Compound	Space group	System	Method	Remark	Result
NaSeAsS	Cc	neutral vacancy on the As sublattice, 32-atom simulation cell	LDA	-	net magnetic moment of the simulation cell (spin only) 1 μ_B; highest spin magnetic moment among all atomic sites 0.354 μ_B
BiSF	P63mc	neutral F vacancy, 24-atom cell	LDA	doubtful	net magnetic moment of the simulation cell (spin only) 0.109 μ_B; highest spin magnetic moment among all atomic sites 0.034 μ_B
InGa5S6	P3m1	substitutional Ge on the In site, 1/4 substitution	rVV10	doubtful: the moment doesn't fit the electron count, so bands are partly filled on this k-mesh	net magnetic moment of the simulation cell (spin only) 0.556 μ_B; highest spin magnetic moment among all atomic sites 0.089 μ_B
ZnAl2O4 spinel	Fd-3m	Pd substituting for Al, 1 in 8	LDA	-	net magnetic moment of the simulation cell (spin only) 1 μ_B; highest spin magnetic moment among all atomic sites 0.546 μ_B
Rb2AgCl7	C2/m	neutral vacancy on the Rb sublattice, 40-atom simulation cell	r²SCAN	-	net magnetic moment of the simulation cell (spin only) 0.996 μ_B; highest spin magnetic moment among all atomic sites 0.101 μ_B
RhClI2	-	substitutional Te on the I site in a sheet, 1/16 substitution	LDA	-	net magnetic moment of the simulation cell (spin only) 1 μ_B; highest spin magnetic moment among all atomic sites 0.574 μ_B
Mg2SnGeN4	Pmn2_1	substitutional Au on the Mg site, 1/8 substitution	r²SCAN+rVV10	-	net magnetic moment of the simulation cell (spin only) 1 μ_B; highest spin magnetic moment among all atomic sites 0.309 μ_B
cubic HfV2O7	Pa-3	substitutional In on the vanadium site, 1/8 substitution	r²SCAN	-	net magnetic moment of the simulation cell (spin only) 2 μ_B; highest spin magnetic moment among all atomic sites 0.522 μ_B
In5GaSe4S2	P3m1	substitutional Cl on the S site (site 2 of 2), 1/6 substitution	HSE06+D3(BJ)	doubtful	net magnetic moment of the simulation cell (spin only) 0.500 μ_B; highest spin magnetic moment among all atomic sites 0.033 μ_B
TaNbO5	Cc	neutral vacancy on the Nb sublattice, 28-atom simulation cell	r²SCAN	-	net magnetic moment of the simulation cell (spin only) 3 μ_B; highest spin magnetic moment among all atomic sites 0.826 μ_B
MgS	P4_2/mnm	substitutional P on the S site, 1/16 substitution	r²SCAN+SOC	-	net magnetic moment of the simulation cell (spin only) 1 μ_B; highest spin magnetic moment among all atomic sites 0.336 μ_B; max. abs. orbital moment on a single atom 0.004 μ_B
Zr2FePtSb2	I-42d	neutral Fe antisite on the Pt site, 24-atom simulation cell	r²SCAN	doubtful: the moment doesn't fit the electron count, so bands are partly filled on this k-mesh	net magnetic moment of the simulation cell (spin only) 1.556 μ_B; highest spin magnetic moment among all atomic sites 1.861 μ_B
AuCuF6	R-3	substitutional Zn on the Au site, 1/4 substitution	LDA	doubtful: a missing or small moment may come from starting with too little spin, or none	net magnetic moment of the simulation cell (spin only) 0.000 μ_B; highest spin magnetic moment among all atomic sites 0.000 μ_B
BaCu3O4	Cmmm	substitutional Li on the Cu site (site 1 of 2), x_Li = 16.7%	r²SCAN	-	net magnetic moment of the simulation cell (spin only) 2 μ_B; highest spin magnetic moment among all atomic sites 0.576 μ_B
KNa2YI6	R3	neutral vacancy on the Na sublattice (site 1 of 2), 30-atom simulation cell	r²SCAN	-	net magnetic moment of the simulation cell (spin only) 1 μ_B; highest spin magnetic moment among all atomic sites 0.152 μ_B
Al3N2P	Cm	neutral vacancy on the N sublattice (site 1 of 4), 36-atom simulation cell	GGA-PBEsol	doubtful	net magnetic moment of the simulation cell (spin only) 0.110 μ_B; highest spin magnetic moment among all atomic sites 0.007 μ_B